{"compound": "Hf8Si(100) surface", "space_group": "I4/mmm", "system": "13.9 Å thick film", "method": "DFT-PBEsol", "work function φ [eV]": 3.65}
{"compound": "PbSnTe2", "space_group": "Amm2", "system": "atomically thin sheet, 1 layer thick", "method": "HSE06@PBE", "theoretical minimum vertical band gap [eV]": 1.197}
{"compound": "SrInB2O6", "space_group": "R-3", "system": "Si substituting for B, 1 in 8", "method": "DFT-PBEsol", "substitution energy [eV]": -1.86}
{"compound": "Ce2PbPd2(100) surface", "space_group": "P4/mbm", "system": "3.9 Å thick film", "method": "HSEsol", "work function φ [eV]": 3.42}
{"compound": "NiO2Te", "space_group": "R-3m", "system": "neutral point defect Va_O, periodic cell with 32 atoms", "method": "DFT-PBEsol", "DOS within ~0.4 eV of E_F [states/eV per atom]": 0.473, "spin polarisation in the vicinity of the Fermi level [%]": 9.90, "total spin magnetic moment of the cell [μB]": 3.882, "largest atomic spin magnetic moment [μB]": 1.435}
{"compound": "ClHf2Pd2Te7", "space_group": "P-3m1", "system": "pair in the middle configuration", "method": "MACE-MPA-0 (machine-learned potential)", "remark": "doubtful: it includes the strain energy of another functional's geometry", "E(pair) − E(isolated defects) [eV]": 0.975}
{"compound": "CaZnGe", "space_group": "P63/mmc", "system": "(11-20) surface, 4.2 Å film", "method": "DFT-r2SCAN", "ionisation energy [eV]": 3.28}
{"compound": "Al2NbO8Ta", "space_group": "Cm", "system": "neutral point defect Va_O (site 2 of 8), periodic cell with 36 atoms", "method": "r²SCAN0", "remark": "doubtful", "theoretical widest band gap in the vicinity of the Fermi level [eV]": 3.264}
{"compound": "Ti4GaGeN2", "space_group": "P-6m2", "system": "(11-20) surface, 6.0 Å film", "method": "DFT-HSE06", "work function φ [eV]": 3.44}
{"compound": "ClHOTh", "space_group": "R-3m", "method": "rVV10", "remark": "doubtful", "electron effective mass m* [m₀]": 3.69}
{"compound": "ZnO (zinc monoxide)", "system": "point defect Cr_Zn, substitution level 1/24", "method": "DFT-HSE06", "remark": "doubtful: the moment doesn't fit the electron count, so bands are partly filled on this k-mesh", "theoretical widest band gap in the vicinity of the Fermi level [eV]": 1.168, "theoretical occupied-unoccupied gap [eV]": 0.000, "total spin magnetic moment of the cell [μB]": 3.75, "largest atomic spin magnetic moment [μB]": 3.410, "experiment": "undoped ZnO (P63mc): band gap = 3.35 eV (300 K)"}
{"compound": "BrClCu2I4", "space_group": "Pm", "method": "PBEsol+U", "remark": "doubtful: it includes the strain energy of another functional's geometry", "mixing enthalpy with respect to P21/m CuI2Br and P21/m CuI2Cl [meV/atom]": 2.173}
{"compound": "In3GaP2As2", "space_group": "P-4m2", "system": "Pb substituting for In (site 3 of 3), 1 in 12", "method": "DD-r²SCANH", "remark": "doubtful", "total spin magnetic moment of the cell [μB]": 0.000, "largest atomic spin magnetic moment [μB]": 0.000}
{"compound": "Fe4Ni3(11-20) surface", "space_group": "R3m", "system": "3.7 Å thick film", "method": "DFT-r2SCAN", "specific surface energy [J m-2]": 2.32}
{"compound": "Ni (nickel)", "system": "point defect Cr_Ni, substitution level 1/27", "method": "r²SCAN+rVV10", "remark": "doubtful", "total spin magnetic moment of the cell [μB]": 20.74}
{"compound": "INaNiO6", "space_group": "P312", "system": "neutral point defect Ni_i, periodic cell with 27 atoms", "method": "PBEsol+DMFT", "largest paramagnetic-state d-shell local moment at long times [μB]": 1.038, "maximum instantaneous local moment of a d shell [μB]": 1.388}
{"compound": "NbS3Se3W2", "space_group": "P3m1", "system": "neutral point defect Va_W (site 2 of 2), 36-atom host supercell, chemical potentials taken from the elemental phases", "method": "PET-OMat-S (machine-learned potential)", "remark": "doubtful: it includes the strain energy of another functional's geometry", "formation energy [eV]": 4.73}
{"compound": "HgMgSeTe", "space_group": "Pm", "method": "PET-OMAD-S (machine-learned potential)", "G_H [GPa]": 11.64, "E_VRH [GPa]": 31.94, "max. Γ phonon freq. (computed cell) [cm^-1]": 267.9, "mixing enthalpy with respect to Pmn21 MgHgTe2 and Pmn21 MgHgSe2 [meV/atom]": 11.43, "isotropic Poisson ratio (VRH)": 0.372, "longitudinal sound speed in the polycrystalline material [km s⁻¹]": 3.126}
{"compound": "AgCuOTe(100) surface", "space_group": "P4/nmm", "system": "11.3 Å thick film", "method": "DFT-r2SCAN", "work function φ [eV]": 5.02}
{"compound": "Sr2Zn2GeSn", "space_group": "P-6m2", "method": "DFT-HSE06", "DOS within ~0.4 eV of E_F [states/eV per atom]": 0.215}
{"compound": "IrW", "system": "(110)-oriented film, thickness ≈ 8 Å, Rh substituted for the outermost Ir", "method": "DFT-r2SCAN", "DOS within ~0.2 eV of E_F [states/eV per atom]": 0.787}
{"compound": "CN4NbTa4", "space_group": "P3m1", "system": "point defect Sb_Nb, substitution level 1/4", "method": "DFT-HSE06", "DOS within ~0.4 eV of E_F [states/eV per atom]": 0.224}
{"compound": "YHSe2", "space_group": "P21/m", "method": "HLE17", "electron effective mass m* [m₀]": 1.67}
{"compound": "AlGa6In3P10", "space_group": "P1", "method": "r²SCAN+D3(BJ)", "remark": "doubtful: it includes the strain energy of another functional's geometry", "mixing enthalpy with respect to Imm2 In2Ga3P5 and Imm2 Al2Ga3P5 [meV/atom]": 0.275}